First-principles data

[r2SCAN] Ag2ZnSiSSe3 (Cm), -2.4% biaxial strain parallel to (100) (remark: without LO-TO splitting): highest-frequency Γ mode without LO–TO splitting = 483 cm-1